Computed values

HfSnTeSSe2, freestanding sheet by WC (remark: doubtful: it includes the strain energy of another functional's geometry) => mixing energy relative to isostructural HfSnS2Se2 and HfSnTe2Se2 sheets 4.328 meV per atom
Hf2Sn2TeS3Se4, freestanding sheet by LDA (remark: doubtful: it includes the strain energy of another functional's geometry) => mixing energy relative to isostructural HfSnS2Se2 and HfSnTe2Se2 sheets 5.568 meV per atom